r²SCAN+rVV10 predicts that the titanium vanadium chloride TiV2Cl6 [C2/m] has a volume per atom of 20.9 Å³ per atom.